Simulation summary

short-circuited NiAl/PbZr0.5Ti0.5O3/NiAl (001) heterostructure with Ni-terminated NiAl and with PbZr0.5Ti0.5O3 in the tetragonal P4mm phase, 16 cation planes thick, ending in (Zr,Ti)O2 below and PbO above, ordered alloy, CsCl-type NiAl strained to fit the film, abrupt single-domain model, polarized away from the top interface, planes counted from the interface that the polarization points away from
functional: r2SCAN+rVV10
remark: not checked against measurements
PDOS of cation plane 7 at the Fermi level: 2.7e-06 per eV per cation
PDOS of cation plane 8 at the Fermi level: 1.5e-06 per eV per cation
PDOS of cation plane 9 at the Fermi level: 1.2e-06 per eV per cation
PDOS of cation plane 10 at the Fermi level: 1.5e-05 per eV per cation
PDOS of cation plane 11 at the Fermi level: 1.8e-05 per eV per cation
PDOS of cation plane 12 at the Fermi level: 0.00044 per eV per cation